DFT results

C₄Hf₃Zr (space group Pm-3m); PBE+rVV10L; calculated Eg: 0.00 eV
Al₂LaO₆Sc (space group Imm2), (100) surface plane, 10.6 Å thick film; PBEsol; average nearest-neighbor distance ⟨dNN⟩: 1.952 Å; slab thickness between the outermost nuclei: 9.604 Å; smallest interatomic separation: 1.793 Å